Task: estimate the DFT-r2SCAN result for La2Pd4Pt2P (I4/mmm, #139).
Answer: interband ε2 (3 eV) 14 and interband ε2 (5 eV) 8.2

Task: estimate the DFT-r2SCAN result for NiRu2Ga3 (P4/mmm, #123).
Answer: elastic constant (C11) 308 GPa, elastic constant (C12) 150 GPa, elastic constant (C13) 152 GPa, elastic constant (C33) 329 GPa, elastic constant (C44) 98.5 GPa and elastic constant (C66) 117 GPa

Task: estimate the r2SCAN+rVV10 result for BaSrPH (Amm2, #38).
Answer: calculated band gap 1.45 eV

Task: estimate the DFT-r2SCAN result for Mg2PtGa2 (C2/m).
Answer: plasma frequency 5.79 eV, rms Fermi velocity 8.50 ×10⁵ m/s, resistivity times mean free path 13.2 ×10⁻¹⁶ Ω m², lowest plasma frequency 4.40 eV, highest plasma frequency 6.70 eV and resistivity times mean free path along best axis 10.1 ×10⁻¹⁶ Ω m²

Task: estimate the DFT-r2SCAN result for Fr2CuF6 (I4/mmm).
Answer: net moment 0.11 μB per atom

Task: estimate the r2SCAN+rVV10 result for Ba4Te2SeS (P2/m, #10).
Answer: mean Bader charge (Ba) 1.43 e, mean Bader charge (Te) -1.39 e, mean Bader charge (Se) -1.44 e and mean Bader charge (S) -1.49 e

Q: What does r2SCAN+rVV10 shifted to the HSE06 gap give for CsNb6I11 (P6322, #182)?
A: The refractive index at 589 nm (across c) is 2.58 and the refractive index at 589 nm (along c) is 2.73.

Q: What does DFT-r2SCAN give for Ca3PtO6 (R-3)?
A: The states at Fermi level with spin-orbit coupling is 0.30 per eV per atom and the cohesive energy with spin-orbit coupling is 5.02 eV/atom.

Q: What does r2SCAN+rVV10 give for Rb2LaPmSe4 (P2/m, #10)?
A: The energy of formation is -2.06 eV per atom.

Q: What does r2SCAN+rVV10 give for CsCe2CuSeS3 (Cmcm)?
A: The calculated band gap is 0.43 eV.

Task: estimate the DFT-r2SCAN result for Ba3Zn3Al (Cmcm, #63).
Answer: width of hyperbolic range 0.00 eV and mean interband ε2 from 800 to 2500 nm 40

Task: estimate the DFT-HSE06 result for TlAgHfS3 (P21/m).
Answer: calculated band gap 1.94 eV